Computed values

Q: What does DFT-PBE give for the (100) surface of Si3GeSn2 (space group Imm2) (6.1 Å film, hydrogen-capped) (remark: doubtful: it includes the strain energy of another functional's geometry)?
A: The surface energy γ relative to the bulk crystal and gas-phase H$_2$ is 0.091 J/m2.

Q: What does PET-OMAD-S (machine-learned potential) give for the (10$\bar{1}$0) face of hexagonal SnGe (space group P6$_3$mc, #186) (H-terminated 3.7 Å slab)?
A: The surface energy γ relative to the bulk crystal and gas-phase H$_2$ is 0.342 J/m2.

Task: estimate the PBE+D3(BJ) result for the (111) face of diamond (carbon) (H-terminated 10.3 Å slab) (remark: doubtful: it includes the strain energy of another functional's geometry).
Answer: surface energy γ relative to the bulk crystal and gas-phase H$_2$ -0.698 J/m2

Q: What does DFT (LDA) give for the (11-20) surface of Si2GeSn (space group R3m) (6.1 Å film, hydrogen-capped) (remark: doubtful: it includes the strain energy of another functional's geometry)?
A: The surface energy γ relative to the bulk crystal and gas-phase H$_2$ is 0.084 J/m2.

Task: estimate the DFT-PBE result for the (110) surface of 3C-SiC (space group F-43m) (7.7 Å film, hydrogen-capped).
Answer: surface energy γ relative to the bulk crystal and gas-phase H$_2$ -0.110 J/m2

Q: What does SevenNet-l3i5 (machine-learned potential) give for the (111) face of germanium (H-terminated 16.6 Å slab)?
A: The surface energy γ relative to the bulk crystal and gas-phase H$_2$ is 0.347 J/m2.

Task: estimate the DFT-PBEsol result for the (001) face of open-framework silicon (Si24) (space group Cmcm, #63) (H-terminated 12.7 Å slab).
Answer: surface energy γ relative to the bulk crystal and gas-phase H$_2$ 0.098 J/m2

Task: estimate the MACE-MPA-0 (machine-learned potential) result for the (10$\bar{1}$0) face of wurtzite tin carbide (space group P6$_3$mc, #186) (H-terminated 15.4 Å slab).
Answer: surface energy γ relative to the bulk crystal and gas-phase H$_2$ -0.556 J/m2

Task: estimate the DFT-PBEsol result for the (010) face of orthorhombic SiGe (space group Ama2, #40) (H-terminated 11.1 Å slab).
Answer: surface energy γ relative to the bulk crystal and gas-phase H$_2$ 0.509 J/m2

Q: What does DFT-PBE give for the (010) surface of Si3Ge (space group Cc) (13.5 Å film, hydrogen-capped)?
A: The surface energy γ relative to the bulk crystal and gas-phase H$_2$ is 0.122 J/m2.

Task: estimate the DFT-PBEsol result for the (010) face of orthorhombic SiSn (space group Amm2, #38) (H-terminated 12.7 Å slab).
Answer: surface energy γ relative to the bulk crystal and gas-phase H$_2$ 0.361 J/m2

Q: What does MACE-MPA-0 (machine-learned potential) give for the (11$\bar{2}$0) face of rhombohedral Sn$_2$GeSi (space group R3m, #160) (H-terminated 6.4 Å slab)?
A: The surface energy γ relative to the bulk crystal and gas-phase H$_2$ is 0.150 J/m2.

Q: What does DFT-PBEsol give for the (0001) face of lonsdaleite-type tin (H-terminated 15.2 Å slab)?
A: The surface energy γ relative to the bulk crystal and gas-phase H$_2$ is 0.385 J/m2.

Q: What does MACE-MPA-0 (machine-learned potential) give for the (010) face of orthorhombic Ge$_5$Si (space group Imm2, #44) (H-terminated 18.2 Å slab)?
A: The surface energy γ relative to the bulk crystal and gas-phase H$_2$ is 0.310 J/m2.

Task: estimate the PET-OMat-S (machine-learned potential) result for the (11$\bar{2}$0) face of trigonal SnSi$_3$ (space group P3m1, #156) (H-terminated 10.0 Å slab).
Answer: surface energy γ relative to the bulk crystal and gas-phase H$_2$ 0.018 J/m2

Task: estimate the PET-OMAD-S (machine-learned potential) result for the (11$\bar{2}$0) face of trigonal Sn$_3$Si (space group P3m1, #156) (H-terminated 4.4 Å slab).
Answer: surface energy γ relative to the bulk crystal and gas-phase H$_2$ 0.356 J/m2